Calculated properties

Formula  Case  Functional  Remark  Result
stack of HfO2/nitrided SiO2 on Si(001)  interface 3, the second interface of SiO2 with HfO2  TASK  one small model of the interface; the same calculation in HSE06 missed its lab check  valence band offset (VBM of amorphous SiO2 less that of amorphous HfO2) -0.60 eV; conduction band offset (CBM of amorphous HfO2 less that of amorphous SiO2) -2.58 eV
monolayer WSe2 on a polar monolayer of α-In2Se3-type Ga2Se3  2×2 on √3×√3 cells, rotated by 30°, the polar layer strained to fit, the polar layer's dipole away from WSe2, which lies on its sixfold side  r²SCAN+rVV10  not checked against measurements  valence band offset (WSe2's edge minus the polar layer's) 1.035 eV; valence band edge of WSe2 relative to the vacuum below the polar layer -4.175 eV; conduction band offset (WSe2's edge minus the polar layer's) 1.260 eV; conduction band edge of WSe2 relative to the vacuum below the polar layer -2.477 eV
stack of SiO2 on Si3N4 (model 2)  interface #1  DFT (r2SCAN)  one small model of the interface; the same calculation in HSE06 missed its lab check  valence band offset (VBM of amorphous Si3N4 less that of amorphous SiO2) 2.51 eV; conduction band offset (CBM of amorphous SiO2 less that of amorphous Si3N4) 0.30 eV
coherently strained In0.5Ga0.5As on InP(001)  interface #1  TASK  the alloy is an ordered stand-in; the same calculation in HSE06 missed its lab check  valence band offset (VBM of In0.5Ga0.5As less that of InP) 0.47 eV
GeO2/Ge(111) heterojunction  interface #1  DFT (r2SCAN)  one small model of the interface; the same calculation in HSE06 missed its lab check  valence band offset (VBM of Ge less that of amorphous GeO2) 2.64 eV; conduction band offset (CBM of amorphous GeO2 less that of Ge) 1.04 eV
amorphous HfO2 layer deposited on amorphous InGaZn4O7  interface #2  DFT (r2SCAN)  one small model of the interface; the same calculation in HSE06 missed its lab check  valence band offset (VBM of amorphous InGaZn4O7 less that of amorphous HfO2) 0.13 eV; conduction band offset (CBM of amorphous HfO2 less that of amorphous InGaZn4O7) 2.99 eV